Within GGA-PBEsol, monoclinic K2PbCl4 (#12) (constrained to the Rb2PbCl4 lattice) is found to have a shear modulus (VRH average) of 5.54 GPa, an E_VRH of 13.10 GPa, a νH of 0.181, a longitudinal sound velocity vl (polycrystalline) of 2.112 km/s and a transverse elastic wave velocity in the polycrystal of 1.317 km/s.

Within MACE-MPA-0 (machine-learned potential), AgZrPO5 (C2/c) is found to have a shear modulus (VRH average) of 28.87 GPa, an E_VRH of 78.76 GPa, a νH of 0.364, a longitudinal sound velocity vl (polycrystalline) of 5.418 km/s, a transverse elastic wave velocity in the polycrystal of 2.505 km/s and a θD from the mean sound velocity of 348.7 K.